According to DFT-r2SCAN, orthorhombic Rh2Zn5Ga (space group Pbam, orthorhombic) has a states at the Fermi level per eV per atom of its element (Rh 4d) of 0.59, a states at the Fermi level per eV per atom of its element (Zn 3d) of 0.012, a states at the Fermi level per eV per atom of its element (Ga 4s) of 0.062 and a states at the Fermi level per eV per atom of its element (Ga 4p) of 0.42.
According to DFT-r2SCAN, Ni6GaAl3 (space group P21/m) has a nearest neighbours (Ni–Ga) of 2.38 Å, a nearest neighbours (Ni–Al) of 2.41 Å and a nearest neighbours (Ni–Ni) of 2.44 Å.
At the DFT-r2SCAN level, orthorhombic TiSi (space group Cmcm, orthorhombic) shows a resistivity times mean free path along worst axis of 24.5 ×10⁻¹⁶ Ω m².
At the DFT-r2SCAN level, rhombohedral Mg3Cu8In (space group R3m, rhombohedral) shows a nearest neighbours (Cu–Cu) of 2.45 Å, a nearest neighbours (Mg–Cu) of 2.87 Å and a nearest neighbours (Cu–In) of 2.89 Å.
According to DFT-r2SCAN, orthorhombic Sr2GdCu2GaO7 (space group Ima2, orthorhombic) has a volume of 13 Å³/atom.
According to DFT-r2SCAN, orthorhombic CaLaRhCu (space group Amm2, orthorhombic) has an interband ε2 (3 eV) of 13 and an interband ε2 (5 eV) of 5.2.
According to DFT-r2SCAN, Tb3ONSe2 (space group C2/m) has a distance to the next valence band of 0.00 eV.
According to r²SCAN+rVV10, tetragonal CsGdSe4 (space group P4/nbm, tetragonal) has a distance to the next valence band of its spin of 0.63 eV.
According to DFT-r2SCAN, monoclinic Hf2Ir3Zn2 (space group C2/m, monoclinic) has a states at Fermi level with spin-orbit coupling of 0.41 per eV per atom and a cohesive energy with spin-orbit coupling of 5.60 eV/atom.
According to DFT-r2SCAN, Ta2NiB2 (space group P4/mbm) has a field gradient Vzz (Ta) of 10.7 ×10²¹ V/m², a field gradient's asymmetry (Ta) of 0.99, a quadrupole coupling size (Ta) of 821 MHz, a highest NQR line (Ta) of 157 MHz, a field gradient Vzz (Ni) of -2.56 ×10²¹ V/m² and a field gradient's asymmetry (Ni) of 0.00.
At the r²SCAN+U level, tetragonal KCrCl2F (space group P4/mmm, tetragonal) shows a mean Bader charge (K) of 0.87 e, a mean Bader charge (Cr) of 1.52 e, a mean Bader charge (Cl) of -0.79 e and a mean Bader charge (F) of -0.80 e.
At the DFT-r2SCAN level, HfTiSbAs (space group P63mc) shows a unscreened plasma energy of free electrons of 2.28 eV, a least unscreened plasma energy over polarisations of 1.99 eV, a lowest plasmon of 18.49 eV, a sunlight absorbed by an opaque piece of 48 %, a daylight through a 10 nm film of 26 % and a width of hyperbolic range of 0.00 eV.
According to DFT-r2SCAN, monoclinic Mg2Zn3Ga2 (space group C2/m, monoclinic) has an elastic constant (C46) of -0.9 GPa.
At the DFT-r2SCAN level, tetragonal ordered Hf0.25Zr0.75Rh (space group P4/mmm, tetragonal) shows a states at the Fermi level per eV per atom of its element (Hf 5d) of 0.67, a states at the Fermi level per eV per atom of its element (Zr 4d) of 0.99 and a states at the Fermi level per eV per atom of its element (Rh 4d) of 0.72.
According to r²SCAN+U, orthorhombic CsScVF6 (space group Imma, orthorhombic) has a mean Bader charge (Cs) of 0.95 e, a mean Bader charge (Sc) of 2.24 e, a mean Bader charge (V) of 1.64 e and a mean Bader charge (F) of -0.80 e.
At the r²SCAN+rVV10 level, Rb2Pa2S5 (space group Cmce) shows a nearest neighbours (Pa–S) of 2.72 Å and a nearest neighbours (Rb–S) of 3.31 Å.